Calculated properties

compound; symmetry; case; functional; remark; static dielectric constant ε0; experimental value
trigonal Mg1 O2 Zn1; P3m1, no. 156; -1.6% [11-20] uniaxial strain; DFT-PBE; -; 7.8; -
monoclinic Bi1 Cl3; C2/m, no. 12; -; PBE+D3(BJ); -; 11.4; -
rhombohedral Al1 B1 P1 Sb1; R3m, no. 160; -; DFT-PBE; -; 11.6; -
TiSiC2; P3m1; -1% biaxial strain in the (0001) plane; DFT-PBE; doubtful; 23.1; -
4H-SiC; P63mc; +2.25% biaxial strain in the (0001) plane, other dimensions held; DFT (LDA); -; 10.7; unstrained SiC (4H, P63mc): static permittivity = 9.66 (300 K)
rhombohedral Li8 O6 Pt1; R-3, no. 148; under an applied pressure of 5 GPa; DFT-PBEsol; -; 9.2; -
trigonal Al1 Lu1 P2; P3m1, no. 156; -; DFT-PBEsol; -; 11.5; -
LiHF2; R-3m; -; DFT-PBEsol; -; 7.3; -
Ga2Al2GeO8; C2/m; -; DFT-r2SCAN; -; 9.3; -
brucite-type H2CdO2; -; (0001) in-plane biaxial strain of -1.6%; PBE+D3(BJ); -; 7.9; -
t-ZrO2; -; under an applied pressure of 1.5 GPa; DFT-r2SCAN; -; 49.8; ZrO2 (tetragonal, P42/nmc) at ambient pressure: static permittivity = 26 (ceramic, 298 K, at 100 kHz)
cubic Ga1 Li3 Sr1 Te4; P-43m, no. 215; -; DFT-PBE; doubtful; 10.4; -
LiH; Fm-3m; +1.6% uniaxial strain along [111], other dimensions held; DFT-PBEsol; -; 14.4; unstrained LiH (Fm-3m): static permittivity = 12.9 (298 K, 7Li isotope)
rock-salt NaBr; -; under an applied pressure of 2 GPa; DFT-PBE; -; 5.9; NaBr (Fm-3m) at ambient pressure: static permittivity = 6
trigonal Cl3 K2 Na1; P-3m1, no. 164; (0001) in-plane biaxial strain of +1.2%; DFT-PBE; -; 6.4; -
cubic perovskite KZnF3; Pm-3m, no. 221; -; DFT-r2SCAN; -; 8.3; static permittivity = 8.85
B1 RbBr; -; -; DFT-PBEsol; -; 5.3; static permittivity = 4.88 (single crystal, 298 K)
monoclinic Cu2 In1 O4 Sc1; P2/m, no. 10; -; DFT-PBE; -; 12.0; -
alpha-GaN; -; -; RPBE; -; 11.3; static permittivity = 8.9 (300 K)
orthorhombic Ba2 I2 O1; Cmmm, no. 65; -; DFT-PBE; -; 14.8; -
GaP; R-3m; -; DFT-PBEsol; doubtful; 13.8; GaP (zincblende, F-43m): static permittivity = 11.1 (298 K)
elpasolite Cs2LiYCl6; Fm-3m, no. 225; under an applied pressure of 6 GPa; DFT (LDA); -; 7.1; -
hexagonal I3 O9 Sc1; P6_3, no. 173; -; DFT-PBEsol; -; 10.0; -
trigonal O2 Ti1; P3_221, no. 154; fixed GeO2 cell; DFT-PBEsol; -; 9.6; unstrained O2 Ti1 (phase not stated): static permittivity = 100 (typical value)
cubic ZnS; -; under an applied pressure of 2 GPa; DFT-PBE; -; 9.0; ZnS (β, F-43m) at ambient pressure: static permittivity = 8.3
orthorhombic Ge1 O4 Zr1; Cmmm, no. 65; under an applied pressure of 4.5 GPa; DFT-PBEsol; -; 23.0; -
monoclinic Al1 N2 Sc1; C2/m, no. 12; -; DFT-r2SCAN; -; 48.0; -
Lu2Zr2O7 pyrochlore; -; -; DFT-PBEsol; -; 68.9; -
CaReH9; P63/mmc; -; DFT-PBE; -; 27.5; -
trigonal Mo1 S3 Se1 W1; P3m1, no. 156; (0001)-plane biaxial strain: +2%, cell clamped out of plane; PBE+D3(BJ); -; 12.9; -
fluorite CdF2; -; (111) in-plane biaxial strain of +2%; DFT-PBE; -; 9.8; unstrained CdF2 (Fm-3m): static permittivity = 8.33 (300 K, at 0.1-10 MHz)
tetragonal Ge1 N8 Si5; I-4, no. 82; (100) in-plane biaxial strain of +1.5%; DFT-PBEsol; -; 9.9; -